First-principles data

Formula  Space group  Functional  Atomic volume [Å3/atom]
U3ScCs2O12  R-3m  r²SCAN  18.6
NbHfTe4  P-3m1  r²SCAN+rVV10  28.9
MnTi3  Cmcm  r²SCAN  16.5
Nb4Mo5  P-3m1  r²SCAN  16.6
CaTlPS4  P21/m  r²SCAN+rVV10  24.2
AlZn16Ca2  R3m  r²SCAN  15.9
Cs4IO5  I4  r²SCAN+rVV10  22.9
Al2FeBr8  C2/m  r²SCAN+U+rVV10  30.1
Sn2AuFr  Cmcm  r²SCAN  34.2
Pt3LaB  Imma  r²SCAN  18.0
InPtTeO6  P42nm  r²SCAN  12.2
C12H14Cr2N2O7  P21  r²SCAN+rVV10  9.8